At the transition-state theory on rev-vdW-DF2//r²SCAN+rVV10 level, the reaction [C6H5O]* + HfCl4 → Cl* + [C6H5O]HfCl3 at a full inhibitor layer of phenol (bound by phenol + OH* → C6H5O* + H2O; 4.1 per nm²) on amorphous SiO2 with 4.1 OH per nm² (1.45 nm² cell, gas at 10 Pa) (remark: not checked against measurements; one patch of a glass that a learned potential made; the slab has a lower form; with estimated vibrations) shows a kB T² d ln k/dT for the reaction from the adsorbed state at 250 °C of 2.41 eV, a decadic logarithm of the rate coefficient in s⁻¹ for reaction out of the adsorbed state at 250 °C of -11.6, a log10 of the reverse rate constant in s⁻¹ at 250 °C of -5.3 and a lg of the reactive collision probability at the surface at 250 °C of -24.7.
According to transition-state theory on r²SCAN+rVV10, the reaction O-H* + ZrCp(NMe2)3 → O-Zr(C5H5)(NMe2)2* + HNMe2 (ZrCp(NMe2)3 = (cyclopentadienyl)tris(dimethylamido)zirconium) at a full inhibitor layer of (dimethylamino)trimethylsilane (bound by SiMe3(NMe2) + H* → SiC3H9* + C2H7N; 2.5 per nm²), less one molecule per cell, on amorphous HfO₂ with 6.7 OH/nm² (1.19 nm² slab cell, gas phase at 10 Pa) (remark: not checked against measurements; a higher saddle may lie on the way; an unconfirmed saddle; one patch of a glass that a learned potential made; with estimated vibrations) has a kB T² d ln k/dT for the reaction from the adsorbed state at 250 °C of 0.59 eV, a log10 of the first-order pre-exponential factor for reaction of the adsorbed species in s⁻¹ at 250 °C of 9.1, a decadic logarithm of the rate coefficient in s⁻¹ for reaction out of the adsorbed state at 250 °C of 3.4, a log10 of the reverse rate constant in s⁻¹ at 250 °C of 6.9 and a lg of the reactive collision probability at the surface at 250 °C of -5.7.
At the transition-state theory on r²SCAN+rVV10 level, the reaction HfCp2Me2 → Hf(C5H5)2Me* + Me* (HfCp2Me2 = bis(cyclopentadienyl)dimethylhafnium) at a full inhibitor layer of aniline (bound by aniline → C6H6N* + ½ H2; 2.7 per nm²), less one molecule per cell, on bare (110) face of tungsten (1.48 nm² slab cell, gas phase at 10 Pa) (remark: not checked against measurements; a lower path may exist; with estimated vibrations) shows a kB T² d ln k/dT for the reaction from the adsorbed state at 250 °C of 0.76 eV, a log10 of the first-order pre-exponential factor for reaction of the adsorbed species in s⁻¹ at 250 °C of 10.0, a decadic logarithm of the rate coefficient in s⁻¹ for reaction out of the adsorbed state at 250 °C of 2.6, a log10 of the reverse rate constant in s⁻¹ at 250 °C of 4.8 and a log10 of forward reaction events per site per second at 250 °C, disregarding the reverse reaction of -1.6.
At the r²SCAN+rVV10 level, the reaction Ru(EtCp)2 → C14H17Ru* + H* (by C-H scission, on the surface's metal atoms; Ru(EtCp)2 = bis(ethylcyclopentadienyl)ruthenium) at a full inhibitor layer of (dimethylamino)trimethylsilane (bound by SiMe3(NMe2) → SiC3H9* + C2H6N*; 1.1 per nm²) on (0001) face of ruthenium with atomic oxygen adsorbed in one of every four hcp hollows (2×2 periodicity) (supercell area of 1.76 nm²) (remark: not checked against measurements; the inhibitors move aside, over an unknown barrier) shows a TS energy relative to separated reactants of 0.07 eV, an activation energy from the adsorbed state of 1.07 eV, a TS energy on the inhibited surface relative to that on the uninhibited surface, each at its best site of 1.17 eV and a reaction energy to the adsorbed products, relative to the separated reactants of -0.85 eV.